Relaxed structures from a DFT study of these cases:
- Ag in place of one Ru atom in the top plane of the Al/Ru-terminated RuAl(110) surface
- Ag in place of one Ru atom 2.1 Å below the Al/Ru-terminated RuAl(110) surface
- Ag in place of one Ru atom 4.2 Å below the Al/Ru-terminated RuAl(110) surface

They can include metastable forms, forms that only their symmetry keeps from distorting, and reference structures, such as a clean host or a free molecule. Many lattices were held, and may come from another functional. Learned potentials proposed many of the starting structures, and made any amorphous part.

A slab (1 Ag, 36 Al and 35 Ru atoms), relaxed in rev-vdW-DF2 with the first 24 atoms held:
72
Lattice="8.9748 0 0 -2.9916 8.4615 0 0 0 24.1" pbc="T T F"
Ru 4.487 0 5.5
Al 1.994 0.705 5.5
Ru -0.499 1.41 5.5
Al 5.983 2.115 5.5
Ru 3.49 2.821 5.5
Al 0.997 3.526 5.5
Ru -1.496 4.231 5.5
Al 4.986 4.936 5.5
Ru 2.493 5.641 5.5
Al 0 6.346 5.5
Ru -2.493 7.051 5.5
Al 3.989 7.756 5.5
Al 0 0 7.615
Ru 6.482 0.705 7.615
Al 3.989 1.41 7.615
Ru 1.496 2.115 7.615
Al -0.997 2.821 7.615
Ru 5.485 3.526 7.615
Al 2.992 4.231 7.615
Ru 0.499 4.936 7.615
Al -1.994 5.641 7.615
Ru 4.487 6.346 7.615
Al 1.994 7.051 7.615
Ru -0.499 7.756 7.615
Al 1.994 0.705 9.701
Ru -0.499 1.416 9.722
Al 5.981 2.118 9.71
Ru 3.491 2.823 9.723
Al 0.998 3.532 9.721
Ru -1.495 4.228 9.72
Al 4.986 4.936 9.711
Ru 2.492 5.643 9.72
Al -0.001 6.34 9.721
Ru 6.481 7.048 9.723
Al 3.991 7.754 9.71
Ru 1.496 8.456 9.722
Ru 6.482 0.705 11.814
Al 3.996 1.415 11.831
Ru 1.498 2.101 11.824
Al -0.997 2.828 11.844
Ru 5.483 3.53 11.823
Al 2.987 4.232 11.843
Al -1.989 5.639 11.843
Ru 4.489 6.341 11.823
Al 1.995 7.043 11.844
Ru -0.5 7.77 11.824
Al 5.977 8.456 11.831
Ru 0.499 4.936 11.862
Ru 4.489 0 13.925
Ru -0.499 1.409 13.925
Al 5.985 2.107 13.919
Ru 3.496 2.821 13.927
Al 1.016 3.484 13.913
Al 4.986 4.935 13.941
Al -0.018 6.386 13.913
Ru 6.477 7.049 13.927
Al 3.988 7.764 13.92
Al 1.995 0.704 13.952
Ru -1.489 4.233 13.983
Ru 2.486 5.638 13.983
Al -0.001 0.004 16.043
Ru 6.482 0.705 16.033
Al 3.99 1.405 16.043
Ru 1.504 2.123 16.046
Ru 5.521 3.499 16.027
Ru 4.451 6.372 16.028
Ru -0.506 7.747 16.046
Al 7.975 2.735 16.055
Al 3.085 4.182 16.062
Al 6.887 5.688 16.062
Al 1.997 7.136 16.056
Ag 0.499 4.935 16.243

A slab (1 Ag, 36 Al and 35 Ru atoms), relaxed in rev-vdW-DF2 with the first 24 atoms held:
72
Lattice="8.9748 0 0 -2.9916 8.4615 0 0 0 24.1" pbc="T T F"
Ru 4.487 0 5.5
Al 1.994 0.705 5.5
Ru -0.499 1.41 5.5
Al 5.983 2.115 5.5
Ru 3.49 2.821 5.5
Al 0.997 3.526 5.5
Ru -1.496 4.231 5.5
Al 4.986 4.936 5.5
Ru 2.493 5.641 5.5
Al 0 6.346 5.5
Ru -2.493 7.051 5.5
Al 3.989 7.756 5.5
Al 0 0 7.615
Ru 6.482 0.705 7.615
Al 3.989 1.41 7.615
Ru 1.496 2.115 7.615
Al -0.997 2.821 7.615
Ru 5.485 3.526 7.615
Al 2.992 4.231 7.615
Ru 0.499 4.936 7.615
Al -1.994 5.641 7.615
Ru 4.487 6.346 7.615
Al 1.994 7.051 7.615
Ru -0.499 7.756 7.615
Ru 4.481 0.022 9.705
Al 1.984 0.699 9.717
Ru -0.499 1.41 9.723
Al 5.994 2.122 9.717
Ru 3.497 2.799 9.705
Al 1 3.527 9.715
Ru -1.49 4.234 9.728
Al 4.986 4.933 9.714
Ru 2.493 5.641 9.722
Al 0 6.349 9.714
Ru 6.476 7.049 9.728
Al 3.986 7.755 9.715
Ru 6.484 0.706 11.838
Ru 1.494 2.115 11.838
Al -0.993 2.822 11.845
Ru 5.487 3.526 11.835
Al 3.012 4.177 11.767
Al 1.975 7.106 11.767
Ru -0.501 7.756 11.835
Al 5.98 8.46 11.845
Al 3.989 1.411 11.862
Ru 0.515 4.943 11.851
Al -1.994 5.641 11.851
Ru 4.471 6.34 11.851
Al 2.002 0.701 13.939
Al 5.976 2.12 13.939
Ru -0.498 1.411 13.962
Ru 3.478 2.858 13.956
Al 0.97 3.46 13.958
Ru -1.463 4.227 13.955
Al 5.071 4.902 13.95
Ag 2.493 5.642 13.958
Al -0.085 6.381 13.951
Ru 6.45 7.056 13.955
Al 4.017 7.823 13.959
Ru 1.508 8.426 13.956
Ru 0.542 4.973 16.017
Ru 4.445 6.31 16.017
Ru 6.49 0.754 16.053
Al 3.989 1.412 16.054
Ru 1.489 2.068 16.053
Al -0.961 2.863 16.095
Ru 5.495 3.509 16.057
Al -1.994 5.642 16.079
Ru -0.509 7.775 16.057
Al 5.947 8.421 16.095
Al 3 4.144 16.205
Al 1.986 7.14 16.205

A slab (1 Ag, 36 Al and 35 Ru atoms), relaxed in rev-vdW-DF2 with the first 24 atoms held:
72
Lattice="8.9748 0 0 -2.9916 8.4615 0 0 0 24.1" pbc="T T F"
Ru 4.487 0 5.5
Al 1.994 0.705 5.5
Ru -0.499 1.41 5.5
Al 5.983 2.115 5.5
Ru 3.49 2.821 5.5
Al 0.997 3.526 5.5
Ru -1.496 4.231 5.5
Al 4.986 4.936 5.5
Ru 2.493 5.641 5.5
Al 0 6.346 5.5
Ru -2.493 7.051 5.5
Al 3.989 7.756 5.5
Al 0 0 7.615
Ru 6.482 0.705 7.615
Al 3.989 1.41 7.615
Ru 1.496 2.115 7.615
Al -0.997 2.821 7.615
Ru 5.485 3.526 7.615
Al 2.992 4.231 7.615
Ru 0.499 4.936 7.615
Al -1.994 5.641 7.615
Ru 4.487 6.346 7.615
Al 1.994 7.051 7.615
Ru -0.499 7.756 7.615
Ru 4.507 0.008 9.748
Al 1.995 0.705 9.718
Ru 8.457 1.402 9.748
Al 5.968 2.16 9.654
Ru 3.491 2.822 9.725
Al 0.996 3.523 9.712
Ru -1.495 4.233 9.727
Al 4.986 4.936 9.732
Ru 2.493 5.638 9.727
Al 0.001 6.348 9.712
Ru -2.493 7.05 9.725
Al 4.004 7.712 9.654
Al 3.894 1.442 11.849
Ru 1.469 2.127 11.84
Ru 0.5 4.936 11.845
Ru -0.47 7.746 11.84
Al -2.895 8.431 11.849
Ag 6.482 0.705 11.856
Al -0.962 2.894 11.853
Ru 5.494 3.493 11.853
Al 2.998 4.231 11.853
Al 6.975 5.641 11.853
Ru 4.48 6.379 11.853
Al 1.961 6.978 11.852
Ru 4.521 0.015 13.931
Al 1.996 0.706 13.944
Ru 8.446 1.397 13.931
Ru 3.488 2.822 13.96
Al 0.993 3.516 13.956
Ru -1.491 4.238 13.962
Al 4.988 4.937 13.96
Ru 2.491 5.635 13.962
Al 0.008 6.357 13.956
Ru -2.488 7.051 13.96
Al 5.965 2.179 14.052
Al 4.011 7.694 14.053
Ru 1.492 2.104 16.047
Ru -0.491 7.769 16.047
Ru 6.484 0.706 16.073
Al 3.996 1.418 16.07
Al -0.994 2.818 16.07
Ru 5.483 3.558 16.097
Al 2.979 4.216 16.075
Ru 0.502 4.937 16.053
Al -1.977 5.657 16.075
Ru 4.493 6.315 16.098
Al 1.996 7.057 16.071
Al 5.98 8.455 16.071
